Fe4GaS8 (space group F-43m) by DFT (PBE) (remark: not the ground state) => calculated density 4.174 g cm⁻³, mean distance to the closest neighbouring atom 2.254 Å, a-axis length 9.563 Å, mean distance between the iron site and the 6 closest atoms 2.322 Å
monoclinic Ir2B3 (space group C2/m) by r2SCAN meta-GGA => a-axis length 10.44 Å, b-axis lattice constant 3.165 Å, lattice parameter c 6.142 Å, calculated density 13.65 g cm⁻³, mean distance to the closest neighbouring atom 2.010 Å, conventional unit-cell parameter β 90.33 degrees
rhombohedral ordered Sn0.2Si0.3Ge0.5 (space group R3m), -1.5% [0001] uniaxial strain by GFN1-xTB (tight binding) => volume per atom 25 Å³ per atom
WSeTe, 2D sheet, ε_biax = +1.2% in plane by rev-vdW-DF2 => lowest q = 0 optical phonon frequency ν_opt (minus sign if imaginary) 134.6 cm⁻¹